DFT results

Formula & Symmetry & Case & Method & Remark & Result \\
\hline
SiO2 & No. 152 & α-quartz type, under purely uniaxial tensile stress along [10-10] & r2SCAN & - & separation of the silicon–oxygen neighbours most extended by the load at 25% applied tensile strain 1.690 Å; separation of the silicon–oxygen neighbours most extended by the load at 27.5% applied tensile strain 1.705 Å; separation of the silicon–oxygen neighbours most extended by the load at 30% applied tensile strain 1.720 Å; separation of the silicon–oxygen neighbours most extended by the load at 32.5% applied tensile strain 1.740 Å; separation of the silicon–oxygen neighbours most extended by the load at 35% applied tensile strain 1.758 Å; separation of the silicon–oxygen neighbours most extended by the load at 37.5% applied tensile strain 1.778 Å \\
the gas-phase dissociative electron attachment e⁻ + InMe2(SiMe3) → InMe2 + SiMe3⁻ & - & - & ωB97M-V//ωB97X-D3(BJ) & not checked against measurements & thermochemical onset at 0 K 1.79 eV \\
amorphous Ga2O3 & - & Ga atom (with a share of the trapped electrons; neighbours O at 1.90, 1.95 and 2.06 Å; nearest metal Ga at 2.63 Å; 1.64 Å from the defect) at an O vacancy (charge 0; the missing O was bonded to 2 Ga; nearest metals Ga at 1.3 Å, Ga at 1.6 Å, Ga at 3.0 Å, Ga at 3.5 Å and Ga at 3.7 Å) & LAK ΔSCF on r²SCAN geometries & not checked against measurements; a learned potential made the glass; includes a lasting rearrangement of the glass & Ga 2p core-level shift (CLS) from the mean Ga binding energy in the pristine film 0.29 eV \\
amorphous HfO2 film surface with an areal OH density of 6.7/nm² & - & reaction O-[C4H12NSi]* + Hf(OtBu)4 → O-Hf(OtBu)3* + [C4H12NSi]OtBu (Hf(OtBu)4 = tetrakis(tert-butoxo)hafnium) at a full inhibitor layer of bis(dimethylamino)dimethylsilane (bound by SiMe2(NMe2)2 + H* → SiC4H12N* + C2H7N; 1.7 per nm²), slab cell with a surface area of 1.19 nm² & ωB97M-V//r²SCAN+rVV10 & not checked against measurements; crowded by its periodic images; from a constrained structure, not a true saddle; one patch of a glass that a learned potential made & barrier height measured from the adsorbed state 2.24 eV \\